Calculated properties

Formula & Space group & Theory & Average electron effective mass [m_e] \\
\hline
Hf3ZrS7Se & P3m1 & DFT (LDA) & 0.63 \\
Na2AuCuSe2 & C2/m & SG4 & 0.23 \\